Simulation summary

We ran rev-vdW-DF2 on AlH3(N(CH3)3) adsorbed on Al-terminated γ-TiAl(110) precovered with 3.7 N(CH3)2 per nm² (1.37 nm² cell) (remark: this method missed its lab check on clean surfaces; the layer rearranges into a higher form than its reference, and a lower one may exist; an adsorbed state may be short-lived) and found that its adsorption energy (negative if bound) is -1.30 eV and its change in adsorption energy from the clean surface (positive if weaker) is 0.60 eV.
When SF6/GaN(0001) with OH and H2O on the top-layer Ga atoms in a 3:1 ratio (coverage 0.95 per nm², intact) is calculated with rev-vdW-DF2//r2SCAN+rVV10 (remark: not checked against measurements; the slab has an unscreened polarization field; the surface is metastable, as it has a lower form), the adsorption energy (negative if bound) is -0.16 eV.
We ran rev-vdW-DF2 on CH3OH/Ir(211) (methylcyclopentadienyl precoverage 1.6 nm⁻²) (1.82 nm² cell) (remark: this method missed its lab check on clean surfaces) and found that its adsorption energy (negative if bound) is -0.79 eV.
We ran r2SCAN+rVV10//rev-vdW-DF2 on Ni(Me-amd)2 adsorbed on Ni/Si-terminated NiSi(111) precovered with 2.6 H per nm² (1.54 nm² cell, Me-amd: N,N'-dimethylacetamidinate) (remark: the same calculation in rev-vdW-DF2 missed its lab check on clean surfaces) and found that its adsorption energy (negative if bound) is -4.95 eV and its change in adsorption energy from the clean surface (positive if weaker) is 0.38 eV.
We ran ωB97M-V//r2SCAN+rVV10 on Ti(NMe2)4 adsorbed on bare β-Si3N4(0001) (coverage 0.67 per nm², intact) (remark: not checked against measurements; the surface is metastable, as it has a lower form; at best metastable, as a reacted form is lower in r2SCAN+rVV10) and found that its adsorption energy (negative if bound) is -5.90 eV.
When GeH4 on aminated monoclinic-phase HfO2(001), 3.8 μ₂-NH2 and 3.8 μ₂-OH per nm² (coverage 0.95 per nm², intact) is calculated with rev-vdW-DF2//r2SCAN+rVV10 (remark: not checked against measurements; the surface is metastable, as it has a lower form), the adsorption energy (negative if bound) is -0.26 eV.
We ran r2SCAN+rVV10 in VASP on C2H6 adsorbed on hydroxylated bixbyite In2O3(111), with 3.4 bridging OH per nm² (coverage 0.56 per nm², intact) (remark: not checked against measurements) and found that its adsorption energy (negative if bound) is -0.39 eV.
When the SiH4 adsorbate on Mo(110) precovered with acetylacetonate (acac) at an areal density of 2.3 nm⁻² (1.75 nm² cell, acac: acetylacetonate) is calculated with rev-vdW-DF2 (remark: this method missed its lab check on clean surfaces; an adsorbed state may be short-lived; it may split as it lands; the layer has a lower arrangement that the search missed), the adsorption energy (negative if bound) is -2.26 eV.
When CH3CH(CH3)CH3 adsorbate on Ni2Al3(10-11), Al-terminated is calculated with RPBE//rev-vdW-DF2 (remark: the same calculation in rev-vdW-DF2 missed its lab check), the adsorption energy (negative if bound) is 0.14 eV and the formation energy (against CH4(g) and H2(g)) is 2.51 eV.
We ran rev-vdW-DF2 on Al(CH3)2Cl adsorbed on (110)-oriented, Al/Ni-terminated NiAl after prior adsorption of 7.5 CH3 per nm² (0.94 nm² cell) (remark: this method missed its lab check on clean surfaces; an adsorbed state may be short-lived; the layer has a lower arrangement that the search missed) and found that its adsorption energy (negative if bound) is -0.55 eV.
When adsorbed CO on clean InAs(110) (coverage 0.64 per nm², intact) is calculated with HSE06-D3//r2SCAN+rVV10 (remark: the same calculation in r2SCAN+rVV10 missed its lab check), the adsorption energy (negative if bound) is -0.36 eV.
When the SiH2Cl2/H-diamond(111) adsorption system (one H per top C atom) (coverage 1.14 per nm², intact) is calculated with ωB97M-V//r2SCAN+rVV10 (remark: not checked against measurements), the adsorption energy (negative if bound) is -0.36 eV.
We ran r2SCAN+rVV10//rev-vdW-DF2 on Ru(C2H5)Cp(CO)2 adsorbed on Ru(10-15) precovered with 8.9 CO per nm² (1.69 nm² cell) (remark: the same calculation in rev-vdW-DF2 missed its lab check on clean surfaces) and found that its adsorption energy (negative if bound) is -3.01 eV.
When AsH3 on F-terminated wurtzite ZnO(10-10), 11.9 F per nm² (coverage 0.75 per nm², intact) is calculated with RPBE-D3//r2SCAN+rVV10 (remark: not checked against measurements; the surface is metastable, as it has a lower form), the adsorption energy (negative if bound) is -0.39 eV.
We ran ωB97M-V//r2SCAN+rVV10 on SiH(NMe2)3 adsorbed on fluorinated β-Ga2O3(010), with 2.9 terminal F and 8.7 bridging F per nm² (coverage 0.73 per nm², intact) (remark: not checked against measurements; the surface is metastable, as it has a lower form) and found that its adsorption energy (negative if bound) is -2.98 eV.
We ran RPBE-D3//r2SCAN+rVV10 on ZrCp(NMe2)3 adsorbed on Si(100)-(2×1), with one F on each dimer atom (coverage 0.85 per nm², intact) (remark: not checked against measurements; at best metastable, as a reacted form is lower in r2SCAN+rVV10) and found that its adsorption energy (negative if bound) is -1.03 eV.
We ran optB88-vdW//rev-vdW-DF2 on N2 adsorbed on (111)-oriented rhodium after prior adsorption of 1.9 C₅H₅ groups per nm² (1.57 nm² cell) (remark: the same calculation in rev-vdW-DF2 missed its lab check on clean surfaces) and found that its adsorption energy (negative if bound) is -0.64 eV.
We ran r2SCAN+rVV10 on SiMe3(NMe2) adsorbed on fluorinated rutile GeO2(110), with 5.6 terminal F and 5.6 bridging F per nm² (coverage 0.93 per nm², intact) (remark: not checked against measurements; the gap nearly closes, so it's sensitive to the cell and method; depends on the slab's thickness) and found that its adsorption energy (negative if bound) is -0.82 eV.
When SiH(NMe2)3 adsorbed on Ge(100)-(2×1), with one OH and one H on each dimer, and every OH on the same side of the row (coverage 0.78 per nm², intact) is calculated with r2SCAN+rVV10 (remark: not checked against measurements; at best metastable, as a reacted form is lower in r2SCAN+rVV10), the adsorption energy (negative if bound) is -0.85 eV.
When CF2 on GaAs(100) (2×2) with As dimers each bearing a single H (coverage 0.78 per nm², intact) is calculated with ωB97M-V//r2SCAN+rVV10 (remark: not checked against measurements; at best metastable, as a reacted form is lower in r2SCAN+rVV10; a bond of the surface opens), the adsorption energy (negative if bound) is -1.20 eV.
We ran ωB97M-V//r2SCAN+rVV10 on Hf(NMe2)4 adsorbed on 4H-SiC(000-1), with one H on each top C atom (coverage 1.02 per nm², intact) (remark: not checked against measurements) and found that its adsorption energy (negative if bound) is -0.88 eV.
We ran optB88-vdW//rev-vdW-DF2 on AlH3/RuAl(110) with mixed Al/Ru termination (remark: the same calculation in rev-vdW-DF2 missed its lab check) and found that its adsorption energy (negative if bound) is -3.70 eV and its formation energy (against Al(s) and H2(g)) is -2.49 eV.
We ran rev-vdW-DF2 on WF6 adsorbed on TiN(111), with a full layer of F in the places of the next N (coverage 1.08 per nm², intact) (remark: not checked against measurements; an idealized termination) and found that its adsorption energy (negative if bound) is -0.31 eV.
When acetic acid adsorbed on bare amorphous Al2O3 (coverage 0.90 per nm², intact) is calculated with rev-vdW-DF2//r2SCAN+rVV10 (remark: not checked against measurements; one small patch, and a learned potential made the glass; at best metastable, as a reacted form is lower in r2SCAN+rVV10), the adsorption energy (negative if bound) is -1.76 eV.
We ran rev-vdW-DF2 on Al(N(CH3)2)3 adsorbed on Al-terminated θ-CuAl2(001) precovered with 1.1 iPr-amd per nm² (1.83 nm² cell, iPr-amd: N,N'-diisopropylacetamidinate) (remark: this method missed its lab check on clean surfaces; the surface itself rearranges) and found that its adsorption energy (negative if bound) is -2.61 eV and its change in adsorption energy from the clean surface (positive if weaker) is 0.08 eV.
We ran RPBE-D3//r2SCAN+rVV10 on acetylacetone (enol) adsorbed on hydroxylated tetragonal SrTiO3(001), SrO-ended, with 3.3 OH that bridge two Sr and 3.3 lattice OH per nm² (coverage 0.83 per nm², intact) (remark: not checked against measurements; the real surface's reconstruction is left out; the surface is metastable, as it has a lower form; at best metastable, as a reacted form is lower in r2SCAN+rVV10; a bond of the surface opens) and found that its adsorption energy (negative if bound) is -1.01 eV.
When Ni(CO)4 on the CH3-modified NiSi2(111) slab (silicon termination, initial CH3 surface density 5.2 per nm²) (1.15 nm² cell) is calculated with r2SCAN+rVV10//rev-vdW-DF2 (remark: the same calculation in rev-vdW-DF2 missed its lab check on clean surfaces), the adsorption energy (negative if bound) is -0.43 eV and the change in adsorption energy from the clean surface (positive if weaker) is 0.00 eV.
We ran RPBE-D3//r2SCAN+rVV10 on atomic N adsorbed on AlN(10-10), with one F on each top Al and one H on each top N (coverage 1.08 per nm²) (remark: not checked against measurements; a bond of the surface opens) and found that its adsorption energy (negative if bound) is -2.02 eV and its adsorption energy (against half a free N2 molecule) is 3.04 eV.
We ran rev-vdW-DF2 on CoCl2 adsorbed on Co/Si-terminated CoSi(100) precovered with 3.4 N(CH3)2 per nm² (1.17 nm² cell) (remark: this method missed its lab check on clean surfaces) and found that its adsorption energy (negative if bound) is -3.38 eV and its change in adsorption energy from the clean surface (positive if weaker) is 0.60 eV.
When aniline adsorbed on bare tetragonal W2N(001), of the β-Mo2N type (coverage 0.68 per nm², intact) is calculated with rev-vdW-DF2 (remark: the same calculation in r2SCAN+rVV10 missed its lab check; the surface is metastable, as it has a lower form), the adsorption energy (negative if bound) is -3.10 eV.
We ran RPBE//rev-vdW-DF2 on SiH3N(CH3)2 adsorbed on a silicon-terminated TaSi2(10-12) slab precovered with 6.5 iodine atoms per nm² (1.53 nm² cell) (remark: the same calculation in rev-vdW-DF2 missed its lab check on clean surfaces; the surface itself rearranges; an adsorbed state may be short-lived; it may split as it lands; the search may have missed a lower arrangement of the layer) and found that its adsorption energy (negative if bound) is 0.20 eV.
We ran optB88-vdW//rev-vdW-DF2 on RuCl2(CO)3 adsorbed on CsCl-type RuSi(110), Ru/Si termination, I precoverage 4.1 nm⁻² (0.97 nm² cell) (remark: the same calculation in rev-vdW-DF2 missed its lab check on clean surfaces) and found that its adsorption energy (negative if bound) is -1.94 eV.